Simulation summary

SCAN gives trigonal Ga<sub>5</sub>AlP<sub>5</sub>As [P3m1] a harmonic mean of the directional hole effective masses of 0.258 m_0. r2SCAN predicts that InRuO3 [Pnma] has a formation energy of -1.34 eV per atom. HSE06 predicts that rhombohedral cesium lead tribromide [R-3c] has a theoretical smallest direct gap of 2.628 eV. sX-LDA gives Cu3TeS3F [R3m] (remark: doubtful) an electron effective mass of 0.36 m_0.